BaThN2 (P63/mmc) by r2SCAN with spin-orbit coupling => signed inversion gap at the r2SCAN level (positive if normal, negative if inverted) 0.67 eV
Bi2Po2S (R-3m) by r2SCAN with spin-orbit coupling => signed inversion gap at the r2SCAN level (positive if normal, negative if inverted) -1.21 eV
PbAsTe (P-3m1) by r2SCAN with spin-orbit coupling => signed inversion gap at the r2SCAN level (positive if normal, negative if inverted) -1.62 eV
Sb2Te (C2/c) by r2SCAN with spin-orbit coupling => signed inversion gap at the r2SCAN level (positive if normal, negative if inverted) -0.74 eV
tetradymite-type Bi2TeSe2 by r2SCAN with spin-orbit coupling => signed inversion gap at the r2SCAN level (positive if normal, negative if inverted) 0.08 eV
Ag2Se (P63/mmc) by r2SCAN with spin-orbit coupling => signed inversion gap at the r2SCAN level (positive if normal, negative if inverted) -1.43 eV